Calculations on CaTeF6 (C2/m, No. 12) with DFT-r2SCAN yield a formation enthalpy of -2.91 eV/atom.